{"compound": "amorphous SiO₂ with 4.1 OH/nm²", "system": "reaction [C2H3O2]* + Hf(NEtMe)4 → NEtMe* + [C2H3O2]Hf(NEtMe)3 (Hf(NEtMe)4 = tetrakis(ethylmethylamido)hafnium) at a full inhibitor layer of acetic acid (bound by AcOH + OH* → C2H3O2* + H2O; 3.4 per nm²), 10 Pa gas pressure, 1.45 nm² cell", "method": "transition-state theory on r²SCAN+rVV10", "remark": "not checked against measurements; an unconfirmed saddle; one patch of a glass that a learned potential made; the slab has a lower form; with estimated vibrations", "log10 of the site-normalized net reaction rate in s⁻¹ at 150 °C, with competing channels neglected": -6.4, "log10 of the site-normalized net reaction rate in s⁻¹ at 250 °C, with competing channels neglected": -6.7, "log10 of the site-normalized net reaction rate in s⁻¹ at 350 °C, with competing channels neglected": -6.9}